{"compound": "Zr2Sc2C3Cl2", "space_group": "No. 164", "method": "r2SCAN+rVV10", "formation enthalpy [eV atom⁻¹]": -1.5}
{"compound": "ScIn3P4O16", "space_group": "No. 115", "method": "r2SCAN", "formation enthalpy [eV atom⁻¹]": -2.5}
{"compound": "LaNiGa", "space_group": "P4/nmm", "method": "r2SCAN", "formation enthalpy [eV atom⁻¹]": -0.6}
{"compound": "W2IrRhY2O12", "space_group": "No. 7", "method": "r2SCAN", "formation enthalpy [eV atom⁻¹]": -2.4}
{"compound": "Fe4NiTe4", "space_group": "No. 87", "method": "r2SCAN", "formation enthalpy [eV atom⁻¹]": -0.1}
{"compound": "niobium pentoxide", "space_group": "No. 172", "method": "r2SCAN", "formation enthalpy [eV atom⁻¹]": -2.8, "expt.": "Nb2O5 (phase not stated): formation enthalpy = -1901 kJ/mol (298 K)"}
{"compound": "Pt2Ni7B8", "space_group": "No. 12", "method": "r2SCAN", "formation enthalpy [eV atom⁻¹]": -0.2}
{"compound": "Al7Zn8SbAs8S8", "space_group": "No. 160", "method": "r2SCAN", "formation enthalpy [eV atom⁻¹]": -0.7}
{"compound": "LiIrBe2", "space_group": "Fm-3m", "method": "r2SCAN+rVV10", "formation enthalpy [eV atom⁻¹]": -0.4}
{"compound": "CaSnAs", "space_group": "P4/nmm", "method": "r2SCAN+rVV10", "formation enthalpy [eV atom⁻¹]": -0.9}
{"compound": "Sc5Mg3N7", "space_group": "No. 160", "method": "r2SCAN", "formation enthalpy [eV atom⁻¹]": -1.6}
{"compound": "Tm3Rh2Ge2", "space_group": "Pbcm", "method": "r2SCAN", "formation enthalpy [eV atom⁻¹]": -1.0}
{"compound": "Mo6RaO12", "space_group": "No. 12", "method": "HSE06", "formation enthalpy [eV atom⁻¹]": -1.9}
{"compound": "ordered BeSn0.5Si0.5N2", "space_group": "No. 7", "method": "r2SCAN", "formation enthalpy [eV atom⁻¹]": -0.9}
{"compound": "Zn3Na2O2Se2", "space_group": "No. 15", "method": "r2SCAN", "formation enthalpy [eV atom⁻¹]": -1.3}
{"compound": "IrNiSi4", "space_group": "No. 141", "method": "r2SCAN", "formation enthalpy [eV atom⁻¹]": -0.5}